Formula; Space group; Case; Theory; Remark; Result; measured
Ge2SbGaTe5; P3m1; neutral v_Ge center (site 1 of 2), 36-atom host supercell; rVV10; doubtful; density of states N(E) averaged over approximately EF ± 0.4 eV 0.436 states/eV per atom; -
NaCl; -; (001) slab, 14.0-Å-thick slab; DFT-LDA; -; IP 6.60 eV; NaCl (Fm-3m): ionisation energy = 8.54 eV (photoelectric threshold)
beta-Si3N4; -; -; DFT (PBEsol); -; "cell length a 7.628 angstrom; lattice parameter c 2.911 angstrom"; a = 7.59, c = 2.92 Å (β, powder, X-ray and electron diffraction)
Al4P3As; Amm2; -; DFT (PBEsol); -; "ρ 2.711 g/cm3; ⟨dNN⟩ 2.382 angstrom; cell length a 3.911 angstrom; b-axis lattice constant 7.818 angstrom; lattice parameter c 11.05 angstrom; mean Al–neighbor distance (4 nearest neighbors) 2.394 angstrom"; -